We ran PBE0-D3(BJ)/SMD//B3LYP-D4 on the aqueous cleavage of the Si-O bond of Si(OH)F2-OSiH3 (a cluster model of SiO2) by water (helped by acetic acid) (3 additional explicit water molecules, 1 M etchant, associative mechanism) (remark: this method missed its lab check; in ωB97M-V/SMD it lies below a neighboring minimum, so is no barrier from that side) and found that its Gibbs energy of the fourth transition state relative to the separated reactants (Si-O breaks, 25 °C) is 40.2 kJ/mol. When CH3C(O)CHC(CH2)O adsorbed on Rh(111) precovered with 2.5 I per nm² (1.57 nm² cell) is calculated with optB88-vdW//rev-vdW-DF2 (remark: the same calculation in rev-vdW-DF2 missed its lab check on clean surfaces; the clean surface's cell may differ in width), the change in adsorption energy from the clean surface (positive if weaker) is -0.01 eV. We ran HSE06 on interstitial O next to interstitial O in bixbyite In2O3 (space group Ia-3) (in its lowest form at each charge) (remark: not checked against measurements) and found that its lowest principal value of the elastic dipole (positive if it expands the crystal) (charge 0) is 12.5 eV, its middle principal value of the elastic dipole (positive if it expands the crystal) (charge 0) is 18.7 eV and its highest principal value of the elastic dipole (positive if it expands the crystal) (charge 0) is 22.0 eV. When 1L-GeSe in the SnS-type phase (with +1% biaxial strain applied, after relaxing an initially polar structure) is calculated with r2SCAN+rVV10 (remark: not checked against measurements), the valence band maximum relative to the vacuum above (at 0.76 of the way from Γ to X) is -5.091 eV and the conduction band minimum relative to the vacuum above (at 0.76 of the way from Γ to Y) is -3.354 eV.